the gas-phase oxidative addition TaHCp2 + CH4 → TaH2(CH3)Cp2 was studied in PW6B95-D3(BJ) on a saddle from the learned potential OrbMol-v2 (remark: not checked against measurements; DFT didn't confirm this saddle; strong spin-orbit coupling is left out), where its relative electronic energy of the TS, triplet path, referenced to infinitely separated reactants equals 304.7 kJ/mol.